{"formula": "monoclinic ZrO2", "sg": "P21/c", "case": "interstitial N, charge -1, on the O site with 3 Zr at 2.05 to 2.16 Å, atom: Zr with 1 N at 2.11 Å and 7 O at 2.12 to 2.32 Å, 2.1 Å from the defect", "xc": "PBEsol ΔSCF on r2SCAN geometries", "remark": "such values missed their lab check, which had only other elements", "Zr 3d core-level shift relative to the perfect crystal [eV]": -0.52}